rhombohedral Fe2Pd2Al (#166)
functional: DFT-PBEsol
volume: 13.2 Å³/atom

trigonal GaWCN (#156)
functional: DFT-PBEsol
N(E) within ~0.2 eV of EF: 0.239 states/eV per atom
average Fermi velocity: 4.521 10⁵ m/s
polycrystalline shear modulus in the Voigt-Reuss-Hill approximation: 66.47 GPa
isotropic Young's modulus in the Voigt–Reuss–Hill (VRH) scheme: 180.5 GPa
elastic stiffness c11: 327.7 GPa
elastic stiffness c12: 142.6 GPa

tetragonal CaZn3O4 (#115)
functional: DFT-PBEsol
CBM effective mass: 0.24 m_0

cubic LaAgCu4 (#216)
functional: PET-OMat-S (machine-learned potential)
formation energy: -0.17 eV per atom

rhombohedral K3LuBr6 (#146)
functional: DFT-PBEsol
wavenumber of the lowest-lying optical phonon at the Brillouin zone centre (negative if imaginary): 37.25 1/cm
one-third of the trace of the high-frequency dielectric tensor: 2.811
polarization-averaged long-wavelength refractive index: 1.677
ne − no: -0.001

rhombohedral RhCu5 (#155)
functional: DFT-PBEsol
elastic stiffness c33: 312.2 GPa
elastic stiffness c44: 46.83 GPa
isotropically averaged Drude plasma energy: 4.716 eV
basal-plane Drude plasma energy ħω_p: 4.883 eV
c-axis unscreened plasma energy: 4.364 eV
product of resistivity and electron mean free path, averaged over directions: 10.64 10⁻¹⁶ Ω m²

tetragonal MnFe7N2 (#139)
functional: PET-OMat-S (machine-learned potential)
remark: not the ground state
volume: 10.7 Å³/atom

tetragonal HfTi2InC (#123)
functional: DFT-HSE06
N(E) within ~0.2 eV of EF: 0.504 states/eV per atom
polycrystalline shear modulus in the Voigt-Reuss-Hill approximation: 99.88 GPa
isotropic Young's modulus in the Voigt–Reuss–Hill (VRH) scheme: 248.0 GPa
elastic stiffness c11: 306.6 GPa
elastic stiffness c12: 95.52 GPa
elastic stiffness c13: 73.38 GPa

trigonal ZnS (#156), +1.8% shear strain between [0001] and [1-100]
functional: LC-ωPBE
calculated electronic band gap: 8.37 eV
measured: unstrained ZnS (phase not stated): band gap = 3.68 eV (300 K)

monoclinic Ca2AlSn3Ge4 (#8)
functional: PET-MAD-S 1.6 (machine-learned potential)
remark: doubtful: it relaxed to a cell whose proportions differ from the given one's by over 8%
volume: 25.3 Å³/atom

trigonal InGa2Al3N6 (#156)
functional: PET-OMat-S (machine-learned potential)
mean phonon thermal conductivity κph at a temperature of 300 K: 84.40 W/m·K
lattice contribution to the thermal conductivity normal to the c axis at 300 K: 102.1 W/m·K
lattice thermal conductivity κL along c at 300 K: 49.01 W/m·K
Tr(κL)/3 at 300 K with zero isotopic mass variance: 87.22 W/m·K

La2YO3 (P-3m1), -2.4% biaxial strain in the (0001) plane
functional: DFT (LDA)
volume: 14.8 Å³/atom